Q: What does r2SCAN give for LaZr4S8 [R-3m]?
A: The magnetic moment is 0.0 μB per atom.

Q: What does a model fitted to full electron-phonon transport (PBEsol, on bands fitted to HSE06's, with spin-orbit coupling) give for Al<sub>2</sub>CS [I-42d, No. 122]?
A: The optimal orientation-averaged p-type S²σ from a model fitted to full e-ph matrix elements is 23 μW/(cm K²).

Q: What does r2SCAN+U give for TiVO<sub>3</sub> [R-3, No. 148]?
A: The maximum local magnetic moment is 2.06 μB, the magnetisation μ<sub>0M</sub> is 0.00 T and the energy gain of the FM state over the most stable alternative spin configuration is -211 meV per magnetic atom.

Task: estimate the r2SCAN+rVV10 result for ZnInAsS [R3m, No. 160].
Answer: density 4.97 g/cc, energy above the lowest-energy combination of other phases 114 meV/atom and cohesive energy of the solid 3.16 eV per atom

Task: estimate the PBE0 result for ZrO<sub>2</sub> [P4<sub>2</sub>/nmc, No. 137].
Answer: magnetic moment 0.0 μB per atom

Task: estimate the r2SCAN result for Er<sub>3</sub>RuC<sub>4</sub> [Immm, No. 71].
Answer: middle principal plasma frequency normalised by the highest 0.83, solar absorptance of a flat surface 56 %, luminous transmittance in daylight (10 nm film) 34 %, −ε′/ε″ (633 nm) 0.00, R(633 nm) 41 % and reflectivity difference ΔR between polarisations at λ = 633 nm 16 points

Q: What does HSE06 give for Ca3CdO4 [Imm2]?
A: The E<sub>f</sub> is -2.5 eV per atom.

Task: estimate the r2SCAN result for Nb<sub>3</sub>Mo<sub>13</sub> [R-3m, No. 166] (spin-orbit: if heavy).
Answer: phonon contribution to the resistivity at T = 300 K along the best-conducting axis 5.71 uOhm cm, maximum-to-minimum directional resistivity ratio 1.05, phonon contribution to the resistivity at 77 K from Ziman's formula with the r2SCAN functional and any spin-orbit coupling (SOC) correction 0.61 uOhm cm, temperature coefficient of the phonon-limited resistivity at 300 K (r2SCAN, with any spin-orbit correction) 0.384 % per K, r2SCAN Drude scattering time τ of electrons at 300 K, including any SOC correction 16.0 fs and unscreened plasma frequency (r2SCAN, spin-orbit corrected where applicable) 7.22 eV

Task: estimate the PBEsol, from the optical spectrum result for NbCo<sub>2</sub>B [P2<sub>1</sub>/c, No. 14] (wavelength: 920, thickness: 10).
Answer: Drude plasma energy ħω_p 2.31 eV

Q: What does r2SCAN, from the optical spectrum give for ThCo<sub>2</sub>Ga<sub>3</sub> [P6/mmm, No. 191]?
A: The Drude plasma energy ħω_p is 4.33 eV.

Q: What does r2SCAN give for HfTaN<sub>2</sub> [Pbcm, No. 57]?
A: The net transport spin polarization along the majority-spin direction is 0.00 %, the ħω_p (minimum over directions) is 1.82 eV, the plasma frequency maximized over polarization directions is 5.41 eV, the ρλ is 16.5 10⁻¹⁶ Ω m², the ρ<sub>0λ</sub> along the optimal transport axis is 8.8 10⁻¹⁶ Ω m² and the ρλ along the worst axis is 62.4 10⁻¹⁶ Ω m².

Q: What does Boltzmann equation in r2SCAN+rVV10, with S's mass set to 79 give for MgCdS2 [Pmn21] (temperature: 300, mass of: S, mass: 79.0)?
A: The Tr(κ<sub>ph</sub>)/3 at T = 300 K from the phonon Boltzmann equation at the r2SCAN level, with one atomic species assigned a different mass is 6.68 W/mK, the largest eigenvalue of κ<sub>lat</sub> (r2SCAN, phonon BTE, T = 300 K, one element's mass altered) is 8.01 W/mK, the lowest directional κ<sub>L</sub> at 300 K (r2SCAN, phonon BTE, mass of one element altered) is 5.75 W/mK, the ratio of maximum to minimum directional lattice thermal conductivity at 300 K from the Boltzmann transport equation with r2SCAN and an altered atomic mass for one element is 1.39, the isotopically pure average lattice thermal conductivity at 300 K (r2SCAN, BTE, one element's mass changed) is 6.81 W/mK and the r²SCAN BTE mode-averaged phonon linewidth normalized by frequency at 300 K with mass substitution on one element is 1.10 %.

Q: What does the Boltzmann equation for a metal (on r2SCAN's electron-phonon coupling, with PBEsol's spin-orbit correction) give for NaAuGe [Imm2, No. 44]?
A: The electron λ<sub>mfp</sub> (300 K, r2SCAN, any SOC correction applied) is 10.3 nm, the intrinsic (phonon-limited) resistivity ρ<sub>e</sub>-ph at T = 300 K (r²SCAN plus SOC correction, if any) is 19.84 uOhm cm, the line resistivity at 8 nm linewidth and 300 K (square cross-section, r2SCAN with any spin-orbit coupling correction) is 26.3 uOhm cm, the electron mean free time in the Drude model at 300 K is 11.6 fs, the ratio of worst-direction to best-direction resistivity in r2SCAN, after any SOC correction is 3.66 and the lowest principal value of ρ<sub>e</sub>-ph at 300 K from r2SCAN with any correction for spin-orbit interaction is 12.77 uOhm cm.

Task: estimate the r2SCAN result for Y<sub>4</sub>Hf<sub>3</sub>O<sub>12</sub> [P-1, No. 2].
Answer: V/N 13 Å^3/atom

Q: What does r2SCAN give for NiSnO<sub>3</sub> [R-3, No. 148]?
A: The B<sub>0</sub> is 185 GPa.

Task: estimate the a fit to the RPA's screening (on r2SCAN's bands) result for beta-Ga<sub>2</sub>Se<sub>3</sub> [Cc, No. 9].
Answer: inverse screening length μ 1.20 Å⁻¹

Task: estimate the r2SCAN+DMFT at 600 K with J = 1.4 eV and a fixed double counting result for Fe4RhGe [P4/mmm] (j: 1.4, double counting: fixed, bands: r2scan, kelvin: 600).
Answer: change in resistivity ρ on lowering the assumed scattering rate from Γ to Γ/10 1 %, DMFT-calculated S²/ρ in the PM phase at 600 K 0.1 μW/(cm K²) and electronic thermal conductivity κ<sub>e</sub> in the paramagnetic state at 600 K from DMFT 10.2 W/mK

Q: What does r2SCAN give for EuTm<sub>2</sub>O<sub>4</sub> [Pnma, No. 62]?
A: The G is 75 GPa and the elastic modulus (E) is 190 GPa.

Task: estimate the r2SCAN+rVV10 result for the (10-11) surface of Sr3Pd2 [R-3].
Answer: surface formation energy 0.7 J m⁻²

Task: estimate the r2SCAN result for Ba<sub>5</sub>In<sub>2</sub>Sb<sub>6</sub> [Pbam, No. 55].
Answer: B<sub>0</sub> 32 GPa

Task: estimate the Meep, on r2SCAN result for TbAgSn [P6<sub>3</sub>mc, No. 186].
Answer: photomask dense-line image contrast 93.3 % and mask-induced best-focus difference between two pitches 12.9 nm

Task: estimate the r2SCAN+rVV10 result for the CuPt-ordered InSb<sub>0.5</sub>As<sub>0.5</sub>(11-20) surface.
Answer: surface formation energy 0.6 J m⁻²

Q: What does r2SCAN, Reuss's bound at 300 K give for MgSnP<sub>2</sub> [I-42d, No. 122]?
A: The r2SCAN Reuss-averaged bulk modulus at 300 K is 61.3 GPa.

Task: estimate the PBEsol result for the Y<sub>2</sub>MgGa<sub>2</sub>(310) surface [P4/mbm, No. 127].
Answer: surface formation energy 1.3 J m⁻²